DFT results

## wurtzite GaN (P63mc), (10-10) surface, 11.0 Å film
DFT (PBEsol) results
surface formation energy: 1.8 J/m^2

## AlB2P3 (P3m1), (11-20) facet, 8.5 Å thick layer
DFT (PBE) results
surface formation energy: 0.8 J/m^2

## ordered AlP0.2As0.6Sb0.2 (R3m), (11-20) facet, 8.1 Å thick layer
PET-OMat-S (machine-learned potential) results
surface formation energy: 0.6 J/m^2

## Co5Fe (P-6m2), (11-20) facet, 4.9 Å thick layer
MEAM (force field) results
surface formation energy: 2.1 J/m^2

## AsGa2N (P3m1), (11-20) facet, 5.4 Å thick layer
DFT (PBEsol) results
surface formation energy: 0.4 J/m^2

## ordered Mg0.2Zn0.8S (R3m), (11-20) facet, 3.9 Å thick layer
DFT-LDA results
remark: doubtful: it includes the strain energy of another functional's geometry
surface formation energy: 0.6 J/m^2

## O4RuTi (Cmmm), (010) facet, 13.3 Å thick layer
DFT-LDA results
remark: doubtful: it includes the strain energy of another functional's geometry
surface formation energy: 0.9 J/m^2

## rocksalt CdTe (Fm-3m), (110) facet, 8.6 Å thick layer
MACE-MPA-0 (machine-learned potential) results
surface formation energy: 0.2 J/m^2